DFT results

1. In3SbSe3 (#160): HSE theoretical least direct gap 0.50 eV
2. NaMgPtH6 (F-43m): r²SCAN density of H s states at the Fermi level 0.100 per eV per atom of any kind